{"formula": "non-crystalline SiO₂ layer over a non-crystalline InGaZnO₄ underlayer", "case": "O vacancy with added Cl (charge +1; 1.5 Å into the amorphous InGaZnO4 from the interface; nearest its centre are Cl at 0.0 Å, In at 2.6 Å and In at 2.6 Å) in a stack", "xc": "PBEsol on HSE06 geometries", "remark": "atoms' shifts narrowly missed their lab check; one small model of the interface", "initial-state O 1s binding-energy shift caused by the defect (mean over 2 atoms 3.4 Å from the defect's centre, the higher in value of 2 sorts there) [eV]": 0.45, "initial-state Zn 2p binding-energy shift caused by the defect (one atom 3.4 Å from the defect's centre) [eV]": 0.21, "initial-state O 1s binding-energy shift caused by the defect (one atom 3.6 Å from the defect's centre) [eV]": 0.50}